Computed values

anatase TiO2 with 3 Ti replaced by Si in a supercell of 8 formula units, SQS, no configurational averaging, zero stress, space group: P2 | HSE06 on r2SCAN+rVV10 geometries (remark: not checked against measurements) | calculated band gap: 3.65 eV
otherwise H-passivated Si(001)-2×1 surface with rebonded SB steps, reaction SiH2Cl2(g) → SiH2Cl* + Cl* (dissociative adsorption; SiH2Cl goes to the Ge atom and Cl to the Si atom) at two neighbouring rebonded atoms at a step's foot (bare Si and bare Ge), surface supercell of 4.73 nm² | r2SCAN+rVV10 | TS distance between the Si and Ge atoms that become bonded: 2.90 Å | TS distance between the Cl and Si atoms that become bonded: 2.41 Å | transition-state interatomic distance of the Si–Cl bond broken in the reaction: 2.19 Å | minimum possible magnitude of the imaginary frequency at the saddle point: 57 cm^-1
MeCHO adsorbed on amorphous HfO2 with 6.7 OH per nm², coverage 0.84 per nm², intact | ωB97M-V//r2SCAN+rVV10 (remark: not checked against measurements; one small patch, and a learned potential made the glass; a bond of the surface opens) | adsorption energy E_ads (negative = exothermic): -1.16 eV
cubic BN, tantalum interstitial (Ta_i) | HSE06 (remark: a lower state may be missing; not converged with the cell's size; spin-orbit coupling matters here, and is left out; less sure for a partly filled d or f shell; the host's gap may be too narrow; the guest may have taken a host atom's site; this method missed its lab check) | (+3/+1) CTL above the VBM: 1.81 eV | (+3/+1) CTL below the CBM: 3.98 eV | (+1/-1) CTL above the VBM: 4.12 eV | (+1/-1) CTL below the CBM: 1.67 eV
polar orthorhombic ZrO2, zirconium-site copper (CuZr) | DD-RSH-CAM (remark: the carriers may be the host's own; a charge may not be stable; a further charge may be stable; this method missed its lab check) | highest stable charge state: 4 e
the reaction SiCl2CH3* → CH3* + SiCl2* on Ni-terminated δ-Ni2Si(100) (axes b < a < c) | rev-vdW-DF2 (remark: this method missed its lab check) | activation barrier relative to the adsorbed reactant: 0.83 eV
uncovered (0001) face of ruthenium, Si atom (bonded to 3 Cl and Si; one of 2 alike) of intact adsorbed Si2Cl6, surface concentration Γ = 0.99 nm⁻² | r2SCAN ΔSCF on r2SCAN+rVV10 geometries (remark: not checked against measurements; at best metastable, as a reacted form is lower) | chemical shift of the silicon 2p3/2 binding energy relative to Si with 3 Cl and one Si as neighbours in Si2Cl6 vapour after adding the work function of the surface without adsorbate: -1.21 eV | initial-state component of the Si 2p3/2 binding-energy shift with respect to Si bonded to 3 Cl and another Si in the free Si2Cl6 molecule (vacuum-referenced by adding the adsorbate-free surface's work function): 1.08 eV | final-state contribution ΔE_final to the Si 2p3/2 BE shift from Si bonded to 3 Cl and Si in gaseous Si2Cl6 (vacuum-referenced by adding the adsorbate-free surface's work function): -2.29 eV
W_4/SiO2(101) (α-cristobalite, 4.9 NH2 nm⁻²), no chemical reaction with the support | r2SCAN+rVV10 (remark: this method missed its lab check; may include a change of the surface itself; rests on an intact structure that is metastable against reacting with the surface; the surface is metastable, as it has a lower form; the flat form isn't level) | energy of the heaped or upright form less the flat-lying form: 0.53 eV
rutile TiO2 with 1 Zn for Ti and 1 O vacancy in 12 formula units, lowest arrangement found, stress-free, space group Pm, the ideal rutile cell's axes a ≤ b, single domain at 0 K and fixed strain | LDA (remark: the same calculation in r2SCAN+rVV10 missed its lab check; a very soft mode makes the permittivity uncertain along one axis; the cell is polar, so this may be a frozen ferroelectric's response; undoped rutile TiO2 comes out much too soft) | minimum eigenvalue of the total (electronic + ionic) dielectric tensor: 84.9 | principal static dielectric constant ε2 (ε1 ≤ ε2 ≤ ε3): 118 | largest eigenvalue of the static dielectric tensor: 280
a-Al2O3/a-InGa3Zn2O8 stack, mean line of the regular Zn atoms inside the amorphous InGa3Zn2O8 in a stack | PBEsol on HSE06 geometries (remark: one small model of the interface) | SD of the initial-state Zn 2p CLS over atomic sites: 0.38 eV
a free-standing (100) film of 8 cation layers cut from tetragonal (P42/nmc) Hf0.5Zr0.5O2, indexed on a 3.6 × 3.6 × 5.2 Å cell, Hf and Zr in alternate planes, with 3 × (O replaced by NH) on each face per 37 Å² cell | PBEsol on r2SCAN+rVV10 geometries (remark: not checked against measurements; it may have no barrier to the lower form; rough, as the bare film leaves this phase; only metastable) | substitution energy relative to the clean slab, per O replaced by NH, with NH3 as reactant and H2O as by-product (negative if exothermic): 1.054 eV
a-InGaZnO4, O atom (bonded to 1 In, 1 Ga and 1 Zn; 2.62 Å from the defect) at interstitial H (charge +1; as a hydroxyl; nearest metals In at 2.6 Å, In at 2.7 Å, Ga at 3.0 Å, Ga at 3.0 Å and Zn at 3.4 Å) | HSE06 on r2SCAN geometries (remark: such values missed their lab check; a learned potential made the glass) | C_Q(¹⁷O): 5.39 MHz
a-InZnO (In:Zn = 1:3), O atom (bonded to 4 Zn at 1.94 to 2.17 Å), defect-free, melt-quenched sample 3 | HSE06 on r2SCAN geometries (remark: such values missed their lab check; a learned potential made the glass) | C_Q(¹⁷O): 2.65 MHz
MoSi2 [I4/mmm], randomly located hydrogen interstitial defects (H_i), defect-to-lattice-site ratio 3.2:100 | PBEsol | density: 6.30 g/cm^3 | relative volume difference from the pristine crystal with the same number of sites (uncertain by 0.5 percentage points or more): 0.7 %
the reaction CH3CH2CH2CH2* → CH3CH2CH2CH* + H* on Ni/Si-terminated NiSi(010) (axes b < a < c) | RPBE//rev-vdW-DF2 | activation barrier relative to the adsorbed reactant: 1.53 eV
beta-Si3N4 [P63/m], As on Si's site, net spin 1 μB at charge 0 and 0 μB at charge -1, in a metastable form at charge 0 | r2SCAN (remark: it has rearranged away from the named sites; one charge is never the lowest (negative U); this method missed its lab check) | (0/-1) CTL above the VBM: 1.16 eV | (0/-1) CTL below the CBM: 3.82 eV